Simulation summary

crystal	space group	functional	remark	result
Na2C6O4Br2·4H2O	P-1	r2SCAN + SOC	-	intrinsic conductivity per unit relaxation time (σ/τ) at T = 900 K 0.00058 ×10¹⁸ per Ω m s
Nd2Ti2O5S2	I4/mmm	HSE06	-	intrinsic conductivity per unit relaxation time (σ/τ) at T = 900 K 4.1e-05 ×10¹⁸ per Ω m s
Ag3SnP7	P21/m	r2SCAN + SOC	The undoped crystal's own electrons and holes change the coefficient by 10 μV/K or more up to 10¹⁸ per cm³ at 600 K and up to 10¹⁹ at 900 K, and the second set's often at heavier doping and lower temperature too. Those values hang on the gap, and on giving electrons and holes the same relaxation time. r2SCAN usually makes a gap too narrow. HSE06 gives these bands a gap of 1.09 eV	σ/τ (undoped, best-conducting axis, 300 K) 4e-06 ×10¹⁸ per Ω m s; second-largest eigenvalue of the σ/τ tensor at zero doping and 300 K 3.7e-06 ×10¹⁸ per Ω m s
palladinite (PdO)	-	HSE06 + SOC	-	intrinsic conductivity per unit relaxation time (σ/τ) at T = 600 K 0.0014 ×10¹⁸ per Ω m s; intrinsic conductivity per unit relaxation time (σ/τ) at T = 900 K 0.041 ×10¹⁸ per Ω m s
silver zinc indium sulfide (Ag2ZnIn2S5)	Cm	r2SCAN + SOC	The undoped crystal's own electrons and holes change the coefficient by 10 μV/K or more up to 10¹⁸ per cm³ at 600 K and up to 10¹⁹ at 900 K, and the second set's often at heavier doping and lower temperature too. Those values, of which some even have their sign reversed, hang on the gap, and on giving electrons and holes the same relaxation time. r2SCAN usually makes a gap too narrow. HSE06 gives these bands a gap of 1.25 eV	intrinsic conductivity per unit relaxation time (σ/τ) at T = 300 K 1.8e-05 ×10¹⁸ per Ω m s
barium strontium antimonide (BaSr2Sb2)	P-3m1	r2SCAN + SOC	The undoped crystal's own electrons and holes change the coefficient by 10 μV/K or more up to 10¹⁸ per cm³ at 900 K, and the second set's often at heavier doping and lower temperature too. Those values hang on the gap, and on giving electrons and holes the same relaxation time. r2SCAN usually makes a gap too narrow. HSE06 gives these bands a gap of 1.58 eV	intrinsic conductivity per unit relaxation time (σ/τ) at T = 600 K 1.4e-05 ×10¹⁸ per Ω m s
rubidium gold chloride (RbAuCl4)	C2/c	r2SCAN + SOC	The holes are so heavy that they may hop rather than move in bands, which the calculation assumes	σ/τ (undoped, best-conducting axis, 900 K) 4.2e-05 ×10¹⁸ per Ω m s; second-largest eigenvalue of the σ/τ tensor at zero doping and 900 K 2.3e-05 ×10¹⁸ per Ω m s; σ_3/τ (undoped, 900 K) 7.6e-06 ×10¹⁸ per Ω m s
indium sulfide (In2S3)	Cmc21	r2SCAN + SOC	-	intrinsic conductivity per unit relaxation time (σ/τ) at T = 900 K 0.00023 ×10¹⁸ per Ω m s
Sr2Zn2Sb2O	P63/mmc	HSE06 + SOC	-	c-axis electrical conductivity per relaxation time σ/τ of the undoped material at 600 K 0.00017 ×10¹⁸ per Ω m s
indium molybdenum oxide (In2MoO6)	P42/mnm	r2SCAN + SOC	The undoped crystal's own electrons and holes change the coefficient by 10 μV/K or more up to 10¹⁸ per cm³ at 900 K, and the second set's often at heavier doping and lower temperature too. Those values hang on the gap, and on giving electrons and holes the same relaxation time. r2SCAN usually makes a gap too narrow. HSE06 gives these bands a gap of 2.32 eV	intrinsic σ/τ along the a axis at 600 K 9e-06 ×10¹⁸ per Ω m s; c-axis electrical conductivity per relaxation time σ/τ of the undoped material at 600 K 1.9e-05 ×10¹⁸ per Ω m s
BaMg2Sn2 intermetallic	P4/nmm	r2SCAN + SOC	The undoped crystal's own electrons and holes change the coefficient by 10 μV/K or more up to 10²¹ per cm³ at 300 K, up to 10²¹ at 600 K and up to 10²¹ at 900 K, and the second set's often at heavier doping and lower temperature too. Those values, of which some even have their sign reversed, hang on the overlap, and on giving electrons and holes the same relaxation time. r2SCAN can close a real gap. HSE06 gives these bands no gap	c-axis electrical conductivity per relaxation time σ/τ of the undoped material at 300 K 7.0 ×10¹⁸ per Ω m s; c-axis electrical conductivity per relaxation time σ/τ of the undoped material at 600 K 7.1 ×10¹⁸ per Ω m s; c-axis electrical conductivity per relaxation time σ/τ of the undoped material at 900 K 7.3 ×10¹⁸ per Ω m s
ordered W0.5Mo0.5S2	P-6m2	HSE06 + SOC	-	intrinsic σ/τ along the a axis at 600 K 2e-05 ×10¹⁸ per Ω m s; c-axis electrical conductivity per relaxation time σ/τ of the undoped material at 600 K 6.4e-06 ×10¹⁸ per Ω m s; c-axis electrical conductivity per relaxation time σ/τ of the undoped material at 900 K 0.00091 ×10¹⁸ per Ω m s